CuZn2Ga6 (R3) by r²SCAN → absorption of a small sphere in water (400 to 700 nm) 4.7 μm²/μm³, absorption of a small sphere in water (700 to 1350 nm) 1.1 μm²/μm³
tetragonal Au2Pd5Mn (I4/mmm, no. 139) by r²SCAN → plasma frequency 5.11 eV, rms Fermi velocity 5.02 ×10⁵ m/s, resistivity times mean free path 11.2 ×10⁻¹⁶ Ω m², lowest plasma frequency 4.73 eV, highest plasma frequency 5.29 eV, resistivity times mean free path along best axis 10.1 ×10⁻¹⁶ Ω m²
monoclinic TiRb2TeSeS (C2/m, no. 12) by r²SCAN+rVV10 → nearest neighbours (Ti–S) 2.19 Å, nearest neighbours (Ti–Se) 2.46 Å, nearest neighbours (Ti–Te) 2.56 Å, nearest neighbours (Rb–S) 3.28 Å
tetragonal PdFr2H4 (P42/mnm, no. 136) by r²SCAN+rVV10 shifted to the HSE06 gap → refractive index at 589 nm (across c) 1.84, refractive index at 589 nm (along c) 1.86
rhombohedral La2NSe (R3m, no. 160) by r²SCAN → states at the Fermi level per eV per atom of its element (La 5d) 0.39, states at the Fermi level per eV per atom of its element (La 4f) 0.050, states at the Fermi level per eV per atom of its element (N 2p) 0.047, states at the Fermi level per eV per atom of its element (Se 4p) 0.027
CeAcN2I (P21/m) by r²SCAN+rVV10 → computed least direct gap 1.57 eV, computed band gap with spin-orbit coupling 1.40 eV
orthorhombic Ir2Te3 (Pbcn, no. 60) by r²SCAN → mean Bader basin volume (Ir) 20.5 Å³, mean Bader basin volume (Te) 23.8 Å³
rhombohedral Zn3PtMg2 (R-3m, no. 166) by r²SCAN → formation energy -0.48 eV per atom
SmCuSb2 (P4/nmm) by r²SCAN → mean interband ε2 from 800 to 2500 nm 17
triclinic C20H26CdN4O12S2 (P-1, no. 2) by r²SCAN+rVV10 shifted to the HSE06 gap → refractive index at 589 nm (at 14° from a) 1.56, refractive index at 589 nm (at 23° from b) 1.83, refractive index at 589 nm (at 38° from c) 1.93
monoclinic C8H10Cl2O4Pb2 (P21/c, no. 14) by r²SCAN+rVV10 → field gradient Vzz (Pb) 11.1 ×10²¹ V/m², field gradient's asymmetry (Pb) 0.45, field gradient Vzz (Cl) -3.61 ×10²¹ V/m², field gradient's asymmetry (Cl) 0.37, quadrupole coupling size (Cl) 7.13 MHz, highest NQR line (Cl) 3.65 MHz
La8CuIn2 (C2/m) by r²SCAN → bulk modulus 38 GPa
Sc4InSbO (Cmcm) by r²SCAN → plasma frequency 2.08 eV, rms Fermi velocity 2.51 ×10⁵ m/s, resistivity times mean free path 29.8 ×10⁻¹⁶ Ω m², lowest plasma frequency 1.88 eV, highest plasma frequency 2.23 eV, resistivity times mean free path along best axis 26.2 ×10⁻¹⁶ Ω m²
Sr2Ca4Bi3O2 (I4/mmm) by r²SCAN+rVV10 (remark: metallic, and in good metals electrons carry most of the heat) → bulk over shear modulus 2.19, longitudinal sound speed 3.70 km/s, transverse sound speed 1.98 km/s, mean sound speed 2.21 km/s, Debye temperature 219 K, minimum lattice thermal conductivity 0.47 W/(m K)
tetragonal Am2ZnBaS5 (I4/mcm, no. 140) by r²SCAN → field gradient Vzz (Ba) -2.62 ×10²¹ V/m², field gradient's asymmetry (Ba) 0.00, quadrupole coupling size (Ba) 15.0 MHz, highest NQR line (Ba) 7.49 MHz, field gradient Vzz (Zn) -2.91 ×10²¹ V/m², field gradient's asymmetry (Zn) 0.00
orthorhombic FrH2Cl (Pmmn, no. 59) by r²SCAN → r2SCAN gap without the coupling 5.57 eV